Computed values

## In3P2As (space group Imm2, no. 44)
DFT-r2SCAN results
lowest optical phonon at the zone centre (negative if imaginary): 60.29 cm⁻¹

## titanium nickel antimonide TiNi2Sb (space group P6_3/mmc, no. 194)
SevenNet-0 (machine-learned potential) results
energy of formation: -0.45 eV/atom